Q: What does HISS + transition-state theory with r2SCAN prefactors give for H interstitial in amorphous In-Ga-Zn-O (In:Ga:Zn = 4:1:1) (174-atom sample no. 6) (remark: a learned potential made the glass; the activation energy is too high, to judge by measurements)?
A: The log10 of the diffusion pre-exponential factor D$_0$ in cm²/s, charge state +1, 100 to 400 °C is 0.6.